Relaxed structures from a DFT study of interstitial H near the interface of SiO2 on the polar faces of Al0.25Ga0.75N

They can include metastable forms and reference structures, such as a clean host or a free molecule. Learned potentials proposed many of the starting structures, and made any amorphous part.

A periodic cell (Al40Ga118H13N150O146Si66, charge -1), relaxed in HSE06:
533
Lattice="11.0371 11.4701 0 -11.9201 11.4701 0 0.8757 -0.6175 24.9292" pbc="T T T"
N 1.851 20.307 0.444
N -2.994 7.18 0.503
N 2.29 8.837 0.451
N -3.437 18.652 0.499
N -6.868 11.056 0.587
N 4.607 11.056 0.594
N -2.091 4.157 0.684
N 3.284 5.715 0.715
N 0.149 6.444 0.702
N -6.063 7.927 0.686
N 5.414 7.926 0.688
N -2.532 15.627 0.683
N -5.69 16.361 0.743
N 5.788 16.361 0.746
N 2.844 17.184 0.715
N -0.292 17.914 0.698
N 1.02 3.392 0.845
N -0.735 9.559 0.847
N -3.71 10.316 0.848
N 7.764 10.315 0.845
N -1.178 21.029 0.839
N -1.122 1.137 0.931
N -10.056 11.881 0.867
N 1.422 11.879 0.877
N -1.563 12.605 0.937
N -4.711 13.372 0.868
N 6.764 13.372 0.872
N 0.579 14.86 0.851
N -7.802 14.164 0.952
N 3.676 14.162 0.962
Ga -1.196 7.709 1.237
Ga -7.396 9.293 1.213
Ga 4.082 9.291 1.217
Ga -1.638 19.179 1.231
Ga -0.339 4.696 1.334
Ga -3.463 5.406 1.254
Ga 1.909 7.027 1.264
Ga -4.274 8.509 1.312
Ga 7.204 8.508 1.31
Al -10.44 10.061 1.273
Al 1.038 10.059 1.285
Ga -5.142 11.553 1.349
Ga -8.19 12.315 1.306
Ga 3.287 12.314 1.316
Ga -0.78 16.167 1.333
Ga -3.905 16.876 1.251
Ga 1.468 18.5 1.259
Ga 2.773 3.972 1.42
Al 5.006 6.168 1.375
Al -2.007 10.853 1.432
Al 9.472 10.853 1.422
Ga 6.335 11.552 1.351
Ga -2.927 13.863 1.406
Ga 8.551 13.863 1.402
Ga 2.331 15.444 1.426
Al 4.565 17.64 1.375
Al 0.578 1.654 1.454
Al 0.135 13.123 1.463
Ga -6.027 14.638 1.497
Ga 5.451 14.639 1.503
N -3.467 5.446 3.237
N 1.953 7.007 3.249
N -1.225 7.716 3.21
N -7.392 9.22 3.208
N 4.085 9.221 3.216
N 1.082 9.978 3.201
N -3.909 16.914 3.235
N 1.511 18.477 3.243
N -1.668 19.183 3.203
N 0.64 21.446 3.188
N 0.606 1.645 3.313
N 2.787 3.996 3.349
N -0.331 4.689 3.276
N 4.985 6.212 3.273
N -4.342 8.48 3.254
N 7.135 8.479 3.251
N -2.057 10.791 3.303
N 9.42 10.791 3.293
N -5.169 11.557 3.293
N 6.307 11.557 3.297
N -8.214 12.321 3.273
N 3.263 12.322 3.288
N 0.165 13.113 3.324
N -2.972 13.874 3.345
N 8.506 13.877 3.341
N -0.772 16.157 3.276
N 4.544 17.684 3.273
N -6.033 14.673 3.405
N 5.444 14.675 3.412
N 2.345 15.466 3.357
Ga -1.163 20.966 3.842
Ga 1.012 3.439 3.936
Ga -2.108 4.209 3.917
Al 3.241 5.742 3.907
Ga 0.145 6.476 3.868
Ga -2.989 7.218 3.888
Al -6.079 7.984 3.862
Al 5.4 7.98 3.861
Al 2.362 8.751 3.876
Ga -0.721 9.497 3.854
Ga -3.846 10.272 3.906
Ga 7.635 10.27 3.9
Ga -6.929 11.015 3.906
Ga 4.55 11.014 3.913
Ga -9.991 11.794 3.861
Ga 1.487 11.794 3.874
Ga -1.622 12.592 3.916
Ga 9.857 12.593 3.905
Ga -7.821 14.123 3.936
Ga 3.658 14.124 3.945
Ga 0.567 14.909 3.941
Ga -2.551 15.677 3.918
Al -5.624 16.438 3.92
Al 5.856 16.444 3.92
Al 2.8 17.216 3.904
Ga -0.297 17.947 3.864
Ga -3.432 18.685 3.883
Al 1.922 20.222 3.868
Ga -4.738 13.341 3.966
Ga 6.744 13.342 3.963
N 3.206 5.743 5.807
N 0.16 6.445 5.838
N -2.988 7.238 5.834
N -6.093 8.018 5.769
N 5.384 8.015 5.768
N 2.375 8.727 5.8
N -0.738 9.506 5.799
N -10.014 11.802 5.8
N 1.467 11.803 5.821
N -1.635 12.58 5.845
N 9.839 12.581 5.832
N -5.626 16.43 5.812
N 5.855 16.438 5.813
N 2.766 17.218 5.804
N -0.281 17.913 5.833
N -3.433 18.704 5.828
N 1.936 20.197 5.788
N -1.185 20.971 5.784
N 0.973 3.447 5.861
N -2.065 4.212 5.86
N -3.892 10.303 5.856
N 7.584 10.301 5.85
N -6.913 10.998 5.859
N 4.565 11 5.876
N -4.764 13.304 5.897
N 6.716 13.306 5.894
N -7.836 14.113 5.866
N 3.643 14.115 5.883
N 0.529 14.914 5.87
N -2.506 15.68 5.859
Ga 0.579 1.623 6.43
Al -0.322 4.689 6.444
Al 1.903 6.967 6.414
Ga -1.208 7.73 6.438
Al -7.366 9.25 6.44
Al 4.113 9.241 6.437
Ga 1.023 10.017 6.433
Ga -2.089 10.78 6.423
Ga 9.392 10.78 6.408
Ga 0.137 13.093 6.448
Ga -2.974 13.865 6.444
Ga 8.509 13.866 6.441
Al -0.767 16.162 6.446
Al 1.46 18.445 6.409
Ga -1.652 19.197 6.429
Ga 0.58 21.487 6.415
Ga 2.761 3.942 6.465
Ga -3.429 5.457 6.511
Ga 4.982 6.235 6.499
Ga -4.335 8.502 6.485
Ga 7.144 8.498 6.48
Al -5.197 11.549 6.475
Al 6.292 11.552 6.467
Ga -8.247 12.305 6.461
Ga 3.231 12.308 6.469
Ga -6.066 14.646 6.501
Ga 5.425 14.655 6.489
Ga 2.313 15.427 6.457
Ga -3.873 16.922 6.507
Ga 4.541 17.712 6.502
N -0.328 4.66 8.324
N 1.904 6.944 8.314
N -7.337 9.221 8.345
N 4.142 9.213 8.348
N 9.378 10.769 8.335
N -0.771 16.13 8.328
N 1.457 18.418 8.308
N 0.592 1.585 8.355
N 2.791 3.895 8.402
N -1.244 7.748 8.377
N -4.377 8.47 8.442
N 7.098 8.469 8.439
N 1.019 10.071 8.401
N -2.096 10.768 8.351
N -5.216 11.565 8.36
N 6.276 11.571 8.358
N -8.29 12.341 8.392
N 3.196 12.348 8.431
N 0.161 13.051 8.386
N -2.979 13.853 8.356
N 8.494 13.856 8.354
N 5.388 14.693 8.444
N 2.342 15.384 8.395
N -1.693 19.208 8.366
N 0.567 21.532 8.368
N -3.479 5.431 8.46
N 5.028 6.231 8.486
N -6.104 14.68 8.452
N -3.922 16.896 8.453
N 4.585 17.704 8.492
Ga 0.088 6.453 8.922
Ga 2.351 8.739 8.898
Ga -1.659 12.567 8.949
Ga 9.826 12.568 8.934
Al 3.647 14.146 8.948
Ga -0.353 17.928 8.925
Ga 1.909 20.221 8.887
Ga 1.003 3.378 9.021
Ga -2.094 4.159 9.014
Ga 3.251 5.662 9.041
Ga -0.782 9.52 9.012
Ga -3.881 10.281 8.986
Ga 7.611 10.273 8.978
Ga 4.533 11.014 9.002
Al -10.02 11.835 8.95
Al 1.456 11.832 8.97
Ga -4.75 13.359 9.01
Ga 6.734 13.371 9.014
Al -7.844 14.097 9.006
Ga 0.558 14.86 9.023
Ga -2.541 15.627 9.016
Ga 2.801 17.156 9.042
Ga -1.228 20.985 8.986
Ga -3.006 7.225 9.094
Al -6.09 8.002 9.138
Al 5.392 7.989 9.141
Ga -6.981 11.039 9.056
Al -5.633 16.405 9.138
Al 5.848 16.416 9.146
Ga -3.45 18.687 9.088
N 0.123 6.483 10.837
N 2.308 8.688 10.848
N -10.075 11.82 10.814
N -1.657 12.578 10.848
N 9.796 12.581 10.831
N -7.871 14.094 10.845
N 3.617 14.164 10.802
N -0.319 17.955 10.843
N 1.855 20.176 10.833
N -2.074 4.1 10.927
N -3.847 10.29 10.895
N 7.63 10.285 10.89
N 1.468 11.833 10.914
N -4.679 13.36 10.933
N -2.514 15.568 10.929
N 0.964 3.294 10.961
N 3.178 5.711 11.022
N -2.98 7.224 11.031
N -0.758 9.559 10.998
N -7.02 10.996 11.006
N 4.485 10.991 10.994
N 6.782 13.37 10.952
N 0.527 14.775 10.965
N 2.725 17.197 11.032
N -3.432 18.691 11.024
N -1.229 21.007 10.969
N -6.153 8.053 11.103
N 5.315 8.06 11.112
N -5.623 16.4 11.088
N 5.848 16.394 11.111
Al 1.841 6.934 11.185
Al 1.393 18.437 11.205
Ga 1.043 10.025 11.342
Ga 3.267 12.402 11.327
Ga 0.571 21.522 11.253
Al 0.508 1.51 11.476
Ga -0.296 4.658 11.507
Ga -2.121 10.834 11.515
Ga 9.367 10.834 11.497
Ga -5.222 11.584 11.513
Ga 6.301 11.58 11.514
Al 0.06 13.012 11.511
Al -2.938 13.823 11.535
Al 8.548 13.829 11.534
Ga -0.751 16.141 11.514
Ga -6.113 14.54 11.571
Ga 5.369 14.546 11.607
Ga 2.74 3.832 11.665
Ga -3.333 5.399 11.689
Ga -1.193 7.719 11.712
Ga -4.296 8.539 11.659
Ga 7.181 8.53 11.659
Al -7.551 9.292 11.688
Al 3.922 9.287 11.692
Ga -8.298 12.366 11.704
Ga 2.275 15.354 11.666
Ga -3.783 16.865 11.688
Ga -1.647 19.194 11.705
Ga 4.955 6.204 11.8
Ga 4.511 17.698 11.809
O 0.21 0.929 13.09
O -0.194 12.431 13.13
O 4.806 13.597 13.115
O -6.459 13.698 13.145
H 2.75 3.829 13.194
O -0.065 5.188 13.223
H -0.946 7.874 13.221
O -8.465 9.28 13.22
O 2.931 9.478 13.195
H -8.706 12.265 13.186
O -2.591 13.62 13.225
O 8.86 13.609 13.226
H 2.344 15.23 13.188
O -0.495 16.632 13.238
H -1.408 19.339 13.216
O -4.997 11.347 13.269
O 6.458 11.349 13.275
O -2.736 5.281 13.397
O -3.907 8.904 13.417
O 7.539 8.904 13.419
O -3.164 16.785 13.393
O 5.013 6.167 13.633
O 4.537 17.659 13.642
O 9.072 11.048 13.665
O -2.382 11.056 13.661
Si -1.602 12.566 13.918
Si 9.865 12.555 13.903
Si -3.958 10.396 14.002
Si 7.507 10.395 14.005
Si -1.338 5.255 14.195
Si -1.776 16.73 14.203
Si 4.907 13.816 14.713
Si -6.497 13.866 14.725
Si -8.285 9.232 14.838
Si 3.147 9.262 14.81
O 6.028 14.993 14.92
O -5.415 15.061 14.984
Si 4.3 6.338 15.068
O 3.502 7.734 15.078
O 4.391 10.224 15.083
O -7.08 10.256 15.074
Si 3.86 17.797 15.098
O -1.18 4.009 15.211
O -1.309 6.557 15.198
O -8.013 14.197 15.207
O 3.407 14.164 15.22
O -1.655 15.481 15.223
O -1.719 18.026 15.214
O 3.112 19.205 15.25
O 3.129 5.22 15.255
O 2.683 16.675 15.252
O -0.77 1.461 15.423
O -1.228 12.937 15.446
O -4.456 10.479 15.543
O 7.007 10.476 15.547
O -6.041 12.608 15.633
O 5.387 12.578 15.627
O 1.3 3.202 15.668
O 0.825 14.686 15.672
Si 2.827 3.738 15.832
O -9.567 9.568 15.802
O 1.89 9.563 15.806
Si 2.352 15.208 15.845
Si -5.958 11.03 15.915
Si 5.505 11.004 15.928
Si -0.273 2.929 15.965
O -3.556 5.525 16.038
Si -0.745 14.412 15.987
O -3.984 17.039 16.069
Si 6.844 15.492 16.22
Si -4.618 15.541 16.278
O -6.164 6.319 16.395
O 5.284 6.394 16.394
Si -2.404 6.658 16.364
Si -2.813 18.147 16.38
O -2.77 8.243 16.591
O 8.743 8.262 16.587
O -0.533 9.688 16.713
O -0.95 21.182 16.714
O -3.59 14.429 16.834
O 7.894 14.397 16.774
Si 1.012 9.42 17.169
Si 0.597 20.903 17.163
O 3.087 3.824 17.409
Si -1.97 9.393 17.422
Si 9.538 9.408 17.423
O -6.325 10.677 17.442
O 2.619 15.285 17.418
O 5.746 15.596 17.415
O -0.666 3.002 17.55
O 5.134 10.663 17.453
O -5.73 15.668 17.455
O -1.113 14.496 17.576
O -2.858 10.723 17.734
O 8.622 10.717 17.727
Si 5.77 5.715 17.807
O -1.838 6.211 17.816
Si 5.339 17.111 17.804
O -2.266 17.704 17.84
O 0.691 19.457 17.949
O 1.123 7.977 17.95
Si -2.199 2.917 18.101
O -9.953 10.577 18.231
O 1.503 10.568 18.229
Si -2.64 14.414 18.15
O -4.392 6.224 18.617
O 7.085 6.289 18.624
Si 3.232 4.649 18.765
O 4.508 5.655 18.803
Si 2.779 16.103 18.776
O 4.084 17.068 18.808
O -1.551 8.9 18.912
O 8.654 13.037 18.947
O -1.963 20.389 18.914
O 1.934 5.59 18.966
Si -2.862 5.746 18.982
Si -6.404 11.1 18.988
Si 5.068 11.085 19.003
O -2.81 13.049 18.979
O 1.503 17.072 18.974
Si -3.31 17.255 18.998
O -2.661 4.138 19.078
Si -3.342 11.535 19.077
Si 8.135 11.524 19.07
O -3.106 15.644 19.116
O -7.348 12.412 19.155
O 4.124 12.397 19.172
Si 1.479 7.103 19.291
Si 1.045 18.587 19.291
O 6.567 11.526 19.356
O -4.91 11.55 19.356
Si -10.147 11.135 19.748
O 3.452 3.474 19.839
O -6.907 9.791 19.833
O 4.566 9.775 19.843
Si 1.316 11.115 19.751
O 2.979 14.924 19.847
O 2.163 1.219 19.949
O 2.716 7.858 20.004
O 1.707 12.668 19.956
O 2.282 19.343 20.003
Si 3.182 13.349 20.103
Si -8.28 13.367 20.09
Si -1.433 9.828 20.239
Si 10.068 9.848 20.24
O -0.205 10.862 20.192
O 11.287 10.891 20.19
O 0.236 6.897 20.338
O -0.2 18.377 20.337
O -2.412 6.448 20.358
O -2.726 10.767 20.367
O 8.764 10.774 20.363
O -2.86 17.963 20.372
Si 3.359 9.147 20.731
Si -8.111 9.164 20.726
O -9.234 10.321 20.802
O 2.233 10.302 20.8
Si -1.157 7.121 21.119
Si -1.588 18.614 21.124
O -1.302 8.711 21.377
O -1.714 20.205 21.383
O -7.566 13.391 21.535
O 3.895 13.385 21.547
O -6.128 11.231 22.116
O 5.342 11.231 22.119
O -7.802 8.699 22.263
O 3.67 8.69 22.267
O -1.294 6.478 22.639
Si -6.672 12.641 22.619
Si 4.8 12.64 22.627
O -1.727 17.96 22.641
O 5.364 4.209 23.225
O 1.584 7.308 23.242
O -5.305 8.634 23.166
O 6.169 8.636 23.171
O 4.923 15.68 23.223
O 1.151 18.776 23.233
O 0.017 4.257 23.296
O 2.763 4.711 23.34
O -0.425 15.728 23.294
O 2.323 16.178 23.341
O -1.286 1.919 23.384
O -2.694 4.109 23.38
O -4.055 6.262 23.401
O -5.484 13.42 23.402
O -1.725 13.388 23.385
O 5.99 13.419 23.406
O -3.133 15.58 23.378
O -4.496 17.734 23.399
O 1.542 0.875 23.508
O 4.692 6.616 23.543
Ga -5.46 10.367 23.537
Ga 6.013 10.369 23.541
O 1.102 12.346 23.517
O 4.25 18.086 23.543
Si 2.273 19.858 23.549
O -2.732 8.334 23.562
O 8.743 8.338 23.555
Si 2.709 8.386 23.557
O -3.719 10.907 23.587
O 7.754 10.911 23.587
Ga 1.195 5.571 23.677
Si -2.501 6.753 23.692
O -9.478 9.861 23.676
O 2.001 9.863 23.682
O -1.145 10.353 23.651
O 10.328 10.357 23.653
O -7.799 12.124 23.746
Ga -4.896 15.198 23.727
Ga 6.582 15.197 23.73
Ga 0.755 17.041 23.673
Si -2.941 18.227 23.688
Si -1.27 3.462 23.797
Si 4.211 5.084 23.843
Si -5.313 7.233 23.84
Si 6.165 7.233 23.841
O 3.68 12.123 23.76
Si -1.711 14.932 23.797
Si 3.771 16.553 23.843
Ga -0.204 0.6 23.882
Ga -0.645 12.067 23.887
Si -2.618 9.855 24.012
Si 8.855 9.858 24.009
Si -9.21 11.412 24.039
Si 2.268 11.412 24.05
H -0.356 20.509 24.749
H 1.922 2.755 24.751
H 0.087 9.041 24.758
H -3.876 12.725 24.774
H 7.596 12.725 24.778
H 1.483 14.219 24.757
H -6.825 13.588 24.871
H 4.652 13.584 24.881
